[GGA-PBE] Pa2IrSb4 in P-4m2: heat of formation = -0.6 eV atom⁻¹